Simulation summary

crystal	space group	functional	remark	heat of formation [eV per atom]
YNi2Ga	#194	LDA	doubtful: it includes the strain energy of another functional's geometry	-0.58
Y3PtLi2	#164	vdW-DF	-	-0.44
Fe5Pt2	#12	TM	doubtful: it includes the strain energy of another functional's geometry	-0.08
MnPtSi2	#4	PBEsol	-	-0.51
MnAu2Ag6	#2	vdW-DF-cx	doubtful: it includes the strain energy of another functional's geometry	0.02
Ti6PdSn	P-3	PET-OMat-S (machine-learned potential)	-	-0.34
Nb2TaW6	#12	r²SCAN-L	doubtful: it includes the strain energy of another functional's geometry	-0.07
K2Cu	P6/mmm	rMS-RPBEl	-	0.58
HfMnCrO6	#149	SCAN+rVV10	doubtful: it includes the strain energy of another functional's geometry	-2.73
Bi2S2Se	#160	r²SCAN+D3(BJ)	-	-0.47
AuAg2Sn3	#194	MS2	doubtful: it includes the strain energy of another functional's geometry	-0.11
Zn4TaNbO9	#158	PBEsol	-	-2.10
Ta2W3Ru4	#164	HSE06	-	-0.04
Ba4SnF10	#87	r²SCAN	-	-3.82
Lu2AlNbO7	Cm	r²SCAN	-	-3.48
Ba3CdO4	#65	HSE06	-	-2.09